Computed values

With SevenNet-l3i5 (machine-learned potential), we obtain for a neutral N interstitial in Ca2IrPt3Si4 [P-4m2] (30-atom cell, from the pure elements) a formation enthalpy of 0.9 eV.

Calculations on selenium-site bromine (4-fold site) in BaScCuSe3 [Cmcm] (1 out of 18) with PET-OMAD-S (machine-learned potential) yield an energy of substitution of 0.4 eV.

With LMBJ, we obtain for a neutral vacant silicon site in Mg2GeSiO6 [P21/c] (simulation box of 40 atoms) a calculated max. energy gap near EF of 2.369 eV and a calculated HOMO-LUMO energy gap ΔEHL of 2.330 eV.

Calculations on the Zr2CoSi2(0 1 0) surface [C2/m] (5.8 Å thick film) with DFT (PBEsol) yield a calculated E_gap of 0.0 eV.

Calculations on mercury-site zinc in BaHg2 [Imma] (1 out of 16) with DFT (LDA) yield a DOS within ~0.4 eV of EF of 0.644 states/eV per atom.

Calculations on AgSn2Sb [R-3m] with DFT (r2SCAN) yield an a-axis lattice constant of 4.237 Å, a c-axis length of 20.25 Å, a ρ of 7.392 g/cm³, a mean nearest-neighbour distance of 2.934 Å and a shortest interatomic distance of 2.895 Å.

With DFT (r2SCAN), we obtain for the In2AlF6(0 1 0) surface [C2/m] (7.2 Å thick film) an E_surf of 0.3 J/m2.

With r²SCAN+SOC, we obtain for germanium-site silicon in Y2Rh3Ge [R-3m] (1 out of 4) (remark: doubtful: it includes the strain energy of another functional's geometry) an energy of substitution of -0.5 eV.

Calculations on an ultrathin sheet of vanadyl phosphate (VPO5) [P4/nmm] (number of layers: 2) with DFT (r2SCAN) yield an electron band mass of 2.16 m_e.

With r²SCAN+D3(BJ)-ATM, we obtain for the WIr5Al4(1 1 0) surface [P4/mmm] (4.1 Å thick film) a DOS within ~0.2 eV of EF of 0.761 states/eV per atom.

Calculations on tellurium-site bismuth (next to 5 Pb and 1 Sn) in Pb6SnTe7 [R-3] (1 out of 14) with DFT (r2SCAN) (remark: doubtful: the cells may differ in a second way, such as a distortion that only some of them made, so their differences needn't come from the stated change) yield an a-axis lattice constant of 12.21 Å, a c-axis length of 11.30 Å, a ⟨dNN⟩ (dopant site, 6-fold coordination) of 3.229 Å and a per-atom volume change ΔV/V0 of 0.692 %.

Calculations on La3YNi14 [R3m] with DFT (r2SCAN) yield a ρ of 8.459 g/cm³, a mean nearest-neighbour distance of 2.539 Å, an a-axis lattice constant of 4.985 Å, a c-axis length of 36.32 Å, an average distance from Y to its 16 nearest neighbors of 3.032 Å and an average distance from La to its 16 nearest neighbors of 3.054 Å.

Calculations on Ti3InO [Cmcm] with MACE-MPA-0 (machine-learned potential) yield an isotropic shear modulus μ (Hill approximation) of 56.93 GPa, a Young's modulus (Voigt–Reuss–Hill average) of 148.7 GPa, a frequency of the highest optical mode at Γ in the computed cell of 448.8 cm^-1, a polycrystalline Poisson's ratio ν (Hill average) of 0.306, a polycrystalline longitudinal sound velocity of 5.755 km s⁻¹ and a transverse elastic wave velocity in the polycrystal of 3.043 km s⁻¹.

Calculations on the Au2Ag2SnBi(1 0 0) surface [I4mm] (8.3 Å thick film) with DFT (LDA) yield a WF of 4.5 eV.

Calculations on a neutral Ti vacancy in Ti4P3 [I-43d] (28-atom cell, P-rich) with r²SCAN+rVV10 yield a formation enthalpy of -0.1 eV.

Calculations on the Li2SrAg2P2(10-11) surface [R-3m] (11.0 Å thick film) with MS-B86bl yield an electron affinity (EA) of 2.9 eV.

Calculations on germanium-site indium in Ru4GeSi3 [P4/mmm] (1 out of 4) with DFT (r2SCAN) yield an a-axis lattice constant of 2.942 Å, a c-axis length of 11.87 Å, a ⟨dNN⟩ (dopant site, 8-fold coordination) of 2.670 Å and a per-atom volume change ΔV/V0 of 1.363 %.

Calculations on sulfur-site arsenic in Ti4C2SSe [P-6m2] (1 out of 4) with r²SCAN+SOC yield a DOS within ~0.4 eV of EF of 0.303 states/eV per atom.

With MS-PBEl, we obtain for a neutral hydrogen interstitial defect in Cu7Al [Fm-3m] (supercell size: 32 atoms, chemical potential limit: Al-rich) (remark: doubtful: it includes the strain energy of another functional's geometry) a formation enthalpy of 0.7 eV.

Calculations on the Nb2Ru(11-20) surface [P-3m1] (9.0 Å thick film) with vdW-DF2 (remark: doubtful: it includes the strain energy of another functional's geometry) yield an E_surf of 2.0 J/m2.

Calculations on chromium-site tin (site 1 of 2) in CaCr2HfO6 [R3] (1 out of 8) with r²SCAN+rVV10 (remark: doubtful: it includes the strain energy of another functional's geometry) yield an energy of substitution of 3.6 eV.

With DFT (LDA), we obtain for an ultrathin sheet of SrMg2I6 [C2/m] (1L) (remark: doubtful: it includes the strain energy of another functional's geometry) a formation enthalpy of -1.7 eV per atom.

Calculations on the GdPdSb2(1 0 1) surface [P4/nmm] (8.0 Å thick film) with DFT (r2SCAN) yield a net magnetization of 1.8 μB/atom.

With r²SCAN+rVV10, we obtain for an ultrathin sheet of Ni3GeTe2 [P63/mmc] (1L) a WF of 4.4 eV.